Simulation summary

Crystal; System; Method; Result
FeLaSi; thin film exposing the (100) face, film thickness ~8 Å, plane indexed on the ordered lattice, Ce replacing the outermost La atoms; GGA-PBEsol; "⟨dNN⟩ 2.437 Å; separation of the outermost nuclei along the surface normal 6.175 Å; shortest interatomic distance between a substituted site and the remainder of the film 2.594 Å"
white tin (tin); -; DFT-LDA; "density of electronic states g(E) within roughly 0.2 eV on either side of the Fermi level 0.506 states/eV per atom; avg. Fermi velocity vF 12.28 10⁵ m/s"